DFT results

At the DFT (r2SCAN) level, a Ga atom (bonded to 4 O; 3.59 Å from the defect) at interstitial H (charge -1; as a hydroxyl; nearest metals Zn at 2.5 Å, In at 2.8 Å, Ga at 2.9 Å, In at 2.9 Å and Ga at 3.5 Å) in low-density amorphous InGaZnO4 (4.75 g/cm³) (remark: not checked against measurements; a learned potential made the glass; it may ionize in a larger cell; metals trap two of the electrons, and in HSE06 such forms are almost never as stable as charge +1; includes a lasting rearrangement of the glass; without the cell's charged background, about 0.2 eV higher per unit of positive charge; with the core hole its sign may differ) shows an initial-state gallium 1s core-electron binding energy minus its mean value in the film without defects of 0.09 eV and an initial-state chemical shift of the Ga 1s XPS binding energy from the same atom's defect-free value of 0.09 eV.